Simulation summary

[DFT-r2SCAN] Ag₂Y₃Si₄ in C2/m: ΔE_f = -0.7 eV atom⁻¹
[r²SCAN+D3(BJ)] AlInTe₃ in R3m: ΔE_f = -0.4 eV atom⁻¹